DFT results

With GW (G0W0 from r2SCAN), we obtain for Al7P3As2Sb2 in R3m a theoretical band gap of 1.02 eV.
With PBEsol, we obtain for Ag2VPO6 in C2/m (under an applied pressure of 4 GPa) a one-third of the trace of the high-frequency dielectric tensor of 5.495 and an orientationally averaged refractive index in the long-wavelength limit of 2.344.
With PET-MAD-S 1.6 (machine-learned potential), we obtain for YPdAuAg in I-4m2 a compression modulus of 100 GPa.
With r2SCAN+D3(BJ), we obtain for TeSePtS6 in Cm an effective mass of electrons of 0.56 mₑ.